formula  space group  system  theory  result
B4As3Sb  Cm  Si substituting for As (site 1 of 3), 8.33% Si  DFT (r2SCAN)  unit-cell parameter a 11.51 Å; unit-cell edge length b 3.452 Å; cell parameter along the c axis 6.009 Å; average of the 4 shortest interatomic distances from the doping site 2.040 Å; relative change in mean atomic volume -0.529 %
PbSiGe$_2$  R3m  -  DFT-PBE  unit-cell parameter a 4.231 Å; cell parameter along the c axis 21.12 Å